formula; functional; remark; result; lab value
amorphous Hf0.8Ho0.2O1.9–GaN interface; r2SCAN with hybrid band edges; "a learned potential made the glass; this method failed a lab check: barrier for electrons; 4f levels left out"; conduction band discontinuity ΔE_c (positive if higher in Hf0.8Ho0.2O1.9) 1.86 eV; -
Fm-3m Au(110) on Fdd2 Ag2O3(010); r2SCAN+rVV10 with HSE06 band edges; this method failed a lab check: a barrier's change between two metals on one substrate; "Φ_Bn 0.540 eV; Φ_Bp 1.16 eV"; -
Hf/GaSb(100) Schottky contact; r2SCAN with HSE06 band edges; "this method failed a lab check: a barrier's change between two contacts on one III–V crystal; this method failed a lab check: a barrier's change between two nitrides or other such compounds on Si or Ge"; "Φ_Bn 0.311 eV; Φ_Bp 0.226 eV"; -
Mo/Ge(111) Schottky contact; r2SCAN with HSE06 band edges; -; "Φ_Bn 0.592 eV; Φ_Bp 0.0602 eV"; -
Cd(0001) on Si-ended La2SiO5(010) (X1 oxyorthosilicate structure); r2SCAN+rVV10 with HSE06 band edges; -; Φ_Bn 2.21 eV; -
P6/mmm NbB2(10-11) on P63/mmc WSe2(0001); r2SCAN+rVV10 with HSE06 band edges; this method failed a lab check: a barrier's change between two metals on one substrate; "Φ_Bn 0.420 eV; Φ_Bp 0.996 eV"; -
TiN(100) [Fm-3m] on top of LuPO4(110) [I41/amd]; r2SCAN+rVV10 with HSE06 band edges; this method failed a lab check: a barrier's change between two metals on one substrate; "Φ_Bn 2.40 eV; Φ_Bp 5.89 eV"; -
R32 Ni3Se2(10-11) on Fm-3m CoO(100); r2SCAN+rVV10 with HSE06 band edges; this method failed a lab check: a barrier's change between two metals on one substrate; "Φ_Bn 2.07 eV; Φ_Bp 1.55 eV"; -
Ag(111) [Fm-3m] on top of Au2O3(010) [Fdd2]; r2SCAN+rVV10 with HSE06 band edges; this method failed a lab check: a barrier's change between two metals on one substrate; "Φ_Bn 1.46 eV; Φ_Bp 1.04 eV"; -
MoP(10-10) [P-6m2] on top of PtS(101) [P42/mmc]; r2SCAN+rVV10 with HSE06 band edges; this method failed a lab check: a barrier's change between two metals on one substrate; "Φ_Bn 0.619 eV; Φ_Bp 0.947 eV"; -
Al(110) [Fm-3m] on top of GaN(11-20) [P63mc], lattice match 2; r2SCAN+rVV10 with HSE06 band edges; this method failed a lab check: a barrier's change between two metals on one substrate; "Φ_Bn 0.980 eV; Φ_Bp 2.22 eV"; Al on GaN: Schottky barrier for electrons 0.8 eV (chemically cleaned, air-exposed surface, SXPS), Schottky barrier for holes 2.5 eV (p-type, chemically cleaned, air-exposed, SXPS)
ScAl3(111) [Pm-3m] on top of HfSe2(0001) [P-3m1]; r2SCAN+rVV10 with HSE06 band edges; this method failed a lab check: a barrier's change between two metals on one substrate; "Φ_Bn 0.177 eV; Φ_Bp 0.822 eV"; -